Simulation summary

## orthorhombic ScTaNb$_2$Mn$_2$ in Imm2, 15 GPa
revPBE results
volume: 15.5 Å³/atom